Computed values

Q: What does r2SCAN+rVV10 give for monoclinic HgTe₆ (C2)?
A: The formation energy per atom is -0.04 eV atom⁻¹.

Q: What does r²SCAN give for Mo2Ge (I4/mcm)?
A: The net magnetization is 0.00 Bohr magnetons per atom.

Q: What does r²SCAN give for monoclinic ZrBi₃N (P2/m) (wavelength: 633, thickness: 10)?
A: The minimum plasma frequency over polarization directions is 0.38 eV, the middle principal plasma frequency normalised by the highest is 0.96, the reflectivity R(λ = 633 nm) is 76 %, the Q_LSP (−ε′/ε″) at 633 nm is 0.68, the L* colour parameter is 91 and the CIELAB a* is -1.

Task: estimate the r²SCAN result for rhombohedral Cs₂NaCoPd₃Te₆ (R3̄m).
Answer: net magnetization 0.00 Bohr magnetons per atom